DFT results

When intermetallic Ta4CoRh (space group F-43m) is calculated with MS-B86bl (remark: not the ground state; doubtful), the mean atomic volume is 17 Å^3/atom.